r2SCAN on HSE06 geometries gives N on C's site next to Si on C's site in 4H-SiC (P63mc) (4H polytype, charge 0, spin 1/2, on the hexagonal site of C and the quasi-cubic site of C, about Cs symmetry, nucleus: C with 4 Si at 1.87 to 1.91 Å, 3.53 Å from the atom with the most spin, mean of 2 alike) (remark: this charge is never the stable one; in a test radical the isotropic part was over 25% off the all-electron value) an isotropic HFCC for ¹³C of 19.6 MHz and an axial component b of the carbon-13 hyperfine tensor (A∥ = a + 2b) of 0.20 MHz.
DD-PBE0 on HSE06 geometries predicts that Mg on a lattice site neighboring O on a lattice site (MgC–OC) in cubic diamond (C) (charge +2, spin 1, about C3v symmetry, nucleus: C with 3 C at 1.48 to 1.49 Å and 1 Mg at 1.87 Å, with the most spin, mean of 3 alike) has an isotropic HFCC for ¹³C of 26.5 MHz, an axial component b of the carbon-13 hyperfine tensor (A∥ = a + 2b) of 24.0 MHz and a Voronoi spin population of the atom of 0.388 electrons.